First-principles data

| Formula | Space group | Case | Theory | Remark | Result |
|---|---|---|---|---|---|
| wurtzite aluminium nitride | - | W_{Al} defect, charge +1, spin 1, about C3v symmetry, nucleus: W with 5 N at 1.97 to 2.72 Å, part of the defect and with the most spin | DD-PBE0 on HSE06 geometries | transition-metal guests' couplings missed their lab check; much of the isotropic part may be the PAW potential's error; the PAW potential made test molecules' isotropic parts too large; the orbital term is left out, and may be large; the isotropic part lacks core polarization | tungsten-183 isotropic HFCC -152 MHz |
| quartz (silicon(IV) oxide) | P3221, no. 154 | nearest-neighbor Sn_{Si}–Cu_{i} pair, charge 0, spin 1/2, about C1 symmetry, nucleus: O with 2 Si at 1.61 to 1.62 Å, 3.2 Å from the atom with the most spin | r²SCAN on HSE06 geometries | this charge is never the stable one | ¹⁷O quadrupolar coupling constant CQ -5.37 MHz; Voronoi spin population of the atom 0.056 electrons |